DFT results

1. decomposition of surface-bound RuOF4 to surface-bound RuF4 and O on Ru(0001) with 4.9 coadsorbed C2H5 per nm², 1.02 nm² cell: harmonic transition-state theory on r2SCAN+rVV10//rev-vdW-DF2 (remark: the same calculation in rev-vdW-DF2 missed its lab check on clean surfaces' barriers; the layer has a lower arrangement that the search missed; the saddle has no imaginary mode on a rigid slab; the search may have missed a lower arrangement of the layer; may be too fast, as any rise to the separated fragments isn't counted) log10 of the forward rate constant in s⁻¹ at 200 °C 10.1, log10 of the forward rate constant in s⁻¹ at 300 °C 10.6, log10 of the forward rate constant in s⁻¹ at 400 °C 10.9
2. NO adsorbed on the Al/Ru-terminated RuAl(110) surface: optB88-vdW//rev-vdW-DF2 (remark: the same calculation in rev-vdW-DF2 missed its lab check) energy of adsorption (negative = exothermic) -2.78 eV, formation energy relative to NH3(g), H2O(g) and H2(g) 1.32 eV
3. tetragonal Al3Hf (I4/mmm, #139), free-standing (101) slab, 2.96 nm thick,, D022 structure, 33 atomic layers, both faces Al-terminated and cut 0.90 Å above the next Al layer, 300 K, current along [010]: PBEsol on rescaled r2SCAN geometries (remark: not checked against measurements; partly reconstructed from the ideal cut) ballistic conductance per unit width 15.9 G₀/nm, ballistic conductance per unit area 0.417 ×10¹⁵ S/m², ballistic G/A as a fraction of the bulk value 0.800, σ/σ_bulk in the constant relaxation time approximation with τ = τ_bulk 0.676
4. SiH3N(CH3)2 adsorbed on a PtSi(011) slab (axes b < a < c), Si-terminated and precovered with 17.7 Pt per nm², 1.58 nm² cell: RPBE//rev-vdW-DF2 (remark: the same calculation in rev-vdW-DF2 missed its lab check on clean surfaces; an adsorbed state may be short-lived; it may split as it lands) energy of adsorption (negative = exothermic) -0.12 eV, adsorption energy difference from the bare surface (positive if weaker) 0.19 eV
5. aqueous cleavage of the B-O bond of B(OH)F-OSi(OH)3 (a cluster model of borosilicate glass) by F⁻ with NH4⁺, 3 further explicit waters, etchant at 1 mol/L, its parts already together, associative path: ωB97M-V/SMD//B3LYP-D4 (remark: this method missed its lab check; rough, as its top isn't a saddle) ΔG‡ at 25 °C (maximum rise in G from the reactants or any prior minimum) 80.1 kJ mol⁻¹, log10 of the reaction rate per bond in 1/s from the Eyring equation at 25 °C with the preassociated etchant complex at 1 M -1.2
6. step SiF2CH3* → CH3* + SiF2* on the (131) surface of C54-TiSi2 (a < b < c) with Si/Ti termination: harmonic transition-state theory on RPBE//rev-vdW-DF2 log10 of the forward rate constant in s⁻¹ at 200 °C 5.6, log10 of the forward rate constant in s⁻¹ at 300 °C 6.9, log10 of the forward rate constant in s⁻¹ at 400 °C 7.9, log10 of the reverse rate constant in s⁻¹ at 300 °C, per site at unit coverages 9.3
7. a-InGaO (In:Ga = 1:5), O atom (bonded to 1 In and 2 Ga; 3.51 Å from the defect) at interstitial H (charge +1; as a hydroxyl; nearest metals Ga at 2.3 Å, Ga at 2.6 Å, Ga at 2.8 Å, Ga at 2.8 Å and Ga at 2.8 Å): HSE06 on r2SCAN geometries (remark: such values missed their lab check; a learned potential made the glass) ¹⁷O quadrupole coupling constant (C_Q) 6.43 MHz
8. the reaction Hf(NH)Cl2* → HfNCl2* + H* on Hf/N-terminated HfN(100): rev-vdW-DF2 (remark: this method puts whole depositions too far uphill) reaction energy with each species adsorbed separately 0.00 eV
9. diffusion of the pair of substitutional P and a vacancy on Al sites in bulk Al3Sc: DFT-r2SCAN (remark: this method missed its lab check) activation barrier for migration 1.29 eV
10. a free-standing (010) film of 6 cation layers cut from polar orthorhombic (Pca21) HfO2, polar axis c, with 1 HF taken up on each face per 26 Å² cell: r2SCAN+rVV10 (remark: not checked against measurements; the bare film is only metastable) ΔE_ads per HF vs. the bare slab (exothermic if negative) -2.598 eV
11. a-InZnO (In:Zn = 1:2), In atom (bonded to 6 O; 2.60 Å from the defect) at interstitial H (charge +1; as a hydroxyl; nearest metals Zn at 2.4 Å, Zn at 2.5 Å, Zn at 2.5 Å, In at 2.6 Å and Zn at 2.6 Å): DFT-r2SCAN (remark: not checked against measurements; a learned potential made the glass; without the cell's charged background, about 0.2 eV higher per unit of positive charge; with the core hole its sign may differ) initial-state In 1s core-level shift (CLS) from the mean In binding energy in the defect-free film -0.13 eV, defect-induced initial-state shift in the In 1s binding energy of the same atom 0.22 eV
12. wurtzite AlN (P63mc), S on N's site next to Zr on Al's site, charge 0, spin 1, about C3v symmetry, nucleus: Zr with 4 N at 2.12 to 2.46 Å and 1 S at 2.43 Å, part of the defect and with the most spin: DFT-HSE06 (remark: hardly checked against measurements for such a metal; much of the isotropic part may be the PAW potential's error; the isotropic part is numerically unsure by about 3 MHz; the orbital term is left out, and may be large; the isotropic part lacks core polarization) isotropic component of the ⁹¹Zr hyperfine tensor 69.1 MHz
13. amorphous In-Ga-Zn oxide (In:Ga:Zn = 3:1:2), In atom (bonded to 5 O; 3.40 Å from the defect) at interstitial H (charge -1; as a hydroxyl; nearest metals Ga at 2.3 Å, Zn at 2.6 Å, In at 2.7 Å, Ga at 2.8 Å and In at 2.8 Å): LAK on r2SCAN geometries (remark: such values missed their lab check, which had only other elements; a learned potential made the glass; it may ionize in a larger cell; metals trap two of the electrons, and in HSE06 such forms are almost never as stable as charge +1) ¹¹⁵In quadrupolar coupling constant C_Q 231 MHz
14. diamond(110) covered with H, reaction H* + H* → H2(g) (recombinative desorption) at two bonded surface atoms (C-H and C-H), 1.07 nm² cell: RPBE//r2SCAN+rVV10 (remark: r2SCAN+rVV10 missed its lab check on barriers; a spin crossing wasn't calculated; its electronic state is in doubt; the saddle may be that of another motion) barrier height 4.07 eV, reverse activation barrier measured from the adsorbed final state 1.03 eV
15. cubic metallic rhodium (Fm-3m, #225), atomic C adsorbate on the (111)-oriented surface, unreconstructed, with the B step (close-packed, with a triangular microfacet), on the vicinal (332) surface with terraces 12.3 Å wide, one C per 8.0 Å of step, with C at the step, bonded to 2 Rh of the step's edge and 1 Rh of the step's foot: DFT-PBEsol vertical position with respect to the bulk-terminated step edge (positive upward) -0.25 Å, lateral distance from the unrelaxed step edge (positive towards the lower terrace) 1.26 Å, d_min(C-Rh) 1.89 Å
16. bond-breaking step that turns adsorbed SiCl2OCH(CH3)2 into adsorbed SiClOCH(CH3)2 plus chlorine adatom on Si/Ti-terminated Ti5Si3(0001): rev-vdW-DF2 (remark: not checked against measurements; the program warned about an electronic state) reaction energy with each species adsorbed separately -1.41 eV